Calculated properties

Compound & Symmetry & Case & Method & Result \\
\hline
CaMg2As2 & P-3m1, trigonal & - & GGA-PBEsol & bulk modulus 53 GPa \\
ordered MgS0.5Te0.5 & P3m1, trigonal & -3% strain along [0001], no Poisson relaxation & HSE & mean distance to the nearest neighbour 2.532 Å; shortest distance from Mg to its first shell of neighbours 2.400 Å; longest distance from Mg to its first shell of neighbours 2.769 Å \\